We ran PBE0-D3(BJ)/SMD//B3LYP-D4 on the combined attack of H3PO4(aq) and H3O⁺(aq) that cleaves the Si–N bond in silicon nitride modeled as the cluster Si(OH)3-NH2 (associative reaction path, 1 M etchant as a preformed complex, 3 added explicit waters) (remark: this method missed its lab check) and found that its Gibbs free energy of the first transition state (Si-O bond formation) relative to the separated reactants at 25 °C is -5.9 kJ mol⁻¹, its Gibbs free energy of the intermediate (adduct) relative to the separated reactants at 25 °C is -35.8 kJ mol⁻¹ and its ΔG‡ of the second TS (Si–N scission with H transfer, 25 °C) measured from the separated reactants is -11.7 kJ mol⁻¹. We ran r2SCAN-D4/SMD//B3LYP-D4 on the reaction of the F⁻ anion with SiF3–OSiH3 (model compound for SiO2) that cleaves the Si–O linkage in water (4 additional explicit H₂O, etchant at 1 mol L⁻¹, associative reaction path) (remark: this method missed its lab check; no saddle was found, so a constrained structure stands in for it) and found that its Gibbs free energy of the first transition state (Si-F bond formation) relative to the separated reactants at 25 °C is 21.2 kJ mol⁻¹. When the aqueous cleavage of the Si-Ge bond of SiH(GeH3)F-GeH3 (a cluster model of SiGe) by HF (3 further explicit waters, etchant at 1 mol/L, associative path) is calculated with LC-ωPBE-D3(BJ)/SMD//B3LYP-D4 (remark: this method missed its lab check; in ωB97M-V/SMD it lies below a neighboring minimum, so is no barrier from that side), the Gibbs free energy difference ΔG at 25 °C of transition state 1 (Si-F formation accompanied by H transfer) with respect to the sum of the isolated reactants is 27.7 kJ mol⁻¹ and the free energy of the third activated complex (H transfer) relative to the sum of the individual reactant free energies at 25 °C is 66.9 kJ mol⁻¹. When the aqueous cleavage of the B-O bond of B(OH)F-OSi(OH)3 (a cluster model of borosilicate glass) by F⁻ with NH4⁺ (associative reaction path, 1 M etchant as a preformed complex, 3 added explicit waters) is calculated with LC-ωPBE-D3(BJ)/SMD//B3LYP-D4 (remark: this method missed its lab check; in ωB97M-V/SMD it lies below a neighboring minimum, so is no barrier from that side), the Gibbs free energy of the first transition state (B-F bond formation) relative to the separated reactants at 25 °C is 15.5 kJ mol⁻¹ and the G(TS2) − G(separated reactants) for H transfer at 25 °C is 29.5 kJ mol⁻¹. When Si–Si bond rupture in aqueous medium with NH3 as the etching species (silicon represented by the cluster Si(SiH3)2(OH)–SiH3) (3 additional explicit H₂O, etchant at 1 mol L⁻¹, associative reaction path) is calculated with r2SCAN-D4/SMD//B3LYP-D4 (remark: this method missed its lab check; no saddle was found, so a constrained structure stands in for it), the Gibbs free energy of the first transition state (Si-N bond formation) relative to the separated reactants at 25 °C is 57.0 kJ mol⁻¹ and the Gibbs free energy of TS2 (Si–Si bond cleavage) relative to the separated reactants at 25 °C is 118.1 kJ mol⁻¹. We ran ωB97M-V/SMD//B3LYP-D4 on the reaction of the F⁻ anion with Ge(SiH3)3–OH (model compound for SiGe) that cleaves the Ge–O linkage in water (3 additional explicit H₂O, etchant at 1 mol L⁻¹, associative reaction path) (remark: this method missed its lab check; no saddle was found, so a constrained structure stands in for it) and found that its Gibbs free energy of the first transition state (Ge-F bond formation) relative to the separated reactants at 25 °C is 62.0 kJ mol⁻¹. When the aqueous oxidation of the Si-H bond of Si(SiH3)2F-H (a cluster model of silicon) by H2O2 with HCl (3 extra waters included explicitly, relative to the preassociated etchant at 1 M, multistep oxidation path) is calculated with ωB97M-V/C-PCM//B3LYP-D4 (remark: this method missed its lab check; in ωB97M-V/SMD it lies below a neighboring minimum, so is no barrier from that side), the Gibbs free energy difference ΔG at 25 °C of transition state 1 (Si-O formation accompanied by H transfer) with respect to the sum of the isolated reactants is 68.8 kJ mol⁻¹. When the aqueous cleavage of the Si-O bond of Si(C(CH3)3)(OH)2-OSiH3 (a cluster model of a low-k film or a silane's monolayer) by water (in neat water with 3 additional explicit waters, associative route) is calculated with LC-ωPBE-D3(BJ)/SMD//B3LYP-D4 (remark: this method missed its lab check; in ωB97M-V/SMD it lies below a neighboring minimum, so is no barrier from that side), the G_rel of the 1st TS (Si–O formation with 2-fold H transfer, 25 °C, separated reactants as reference) is 115.1 kJ mol⁻¹ and the ΔG‡ of the second TS (Si–O scission with H transfer, 25 °C) measured from the separated reactants is 113.7 kJ mol⁻¹. When the cleavage by H3PO4 in water of the Si-O bond linking Si(OH)3 and OSi(CH3)3 in a cluster model of a silylated oxide or low-k film (3 additional explicit H₂O, etchant at 1 mol L⁻¹, associative reaction path) is calculated with r2SCAN-D4/SMD//B3LYP-D4 (remark: this method missed its lab check; in ωB97M-V/SMD it lies below a neighboring minimum, so is no barrier from that side), the Gibbs free energy of the first transition state (Si-O bond formation) relative to the separated reactants at 25 °C is 59.1 kJ mol⁻¹ and the Gibbs free energy of the fifth transition state (Si–O bond cleavage) relative to the separated reactants at 25 °C is 67.0 kJ mol⁻¹.